Simulation summary

compound	space group	system	theory	result
Zn3PCl3	Pm	-	DFT (r2SCAN)	mean distance from the Zn site to its 4 nearest neighbours 2.364 Å
cubic Cs2AgRhCl6	Fm-3m, No. 225	-	WC	volume 25 Å³/atom
orthorhombic Fe6Ni3SiGe2	Imm2, No. 44	-	PET-OMat-S (machine-learned potential)	volume 12 Å³/atom
Au2SbTe	P-6m2	-	DFT (r2SCAN)	density of states within about 0.2 eV of the Fermi level 0.437 states/eV per atom; Drude plasma energy (mean over directions) 6.939 eV; Drude plasma energy (in the basal plane) 6.663 eV; Drude plasma energy (along c) 7.460 eV; resistivity times mean free path, ρλ (mean over directions) 11.14 10⁻¹⁶ Ω m²; resistivity times mean free path, ρλ (in the basal plane) 12.10 10⁻¹⁶ Ω m²
orthorhombic ScInN2	Pmmn, No. 59	at 6 GPa	vdW-DF3-opt2	computed band gap 1.8 eV
rhombohedral ZnIn4P4Se	R3m, No. 160	-	hybrid DFT (HSE06)	volume 25 Å³/atom
HfNb2WP4	Pmm2	-	optB86b-vdW	volume 16 Å³/atom
rhombohedral Ir4As4TeSe3	R3, No. 146	-	DFT (PBEsol)	static permittivity 23